compound	space group	case	functional	negative of the reaction energy for H₂O uptake [eV per molecule]	first-step H₂O uptake by mass [%]
spinel Cr₂MgS₄	-	species: H2O	r2SCAN+rVV10	0.87	14.0
tetragonal In₃Zn₂Cu₃S₈	P-4	species: H2O, start: crystal	DFT-r2SCAN	0.65	0.0